Ga3P2Sb in I-4m2, No. 119 / PBEsol / bulk modulus B 71 GPa
ordered In0.5Al0.5P in P3m1, No. 156, constrained to the InAlAs2 lattice / r2SCAN / bulk modulus B 48 GPa
Ba2SrZr3O9 in P4/mmm / SevenNet-l3i5 (machine-learned potential) / bulk modulus B 150 GPa
Fe6PtAu in P4/mmm, No. 123 / PBEsol / bulk modulus B 193 GPa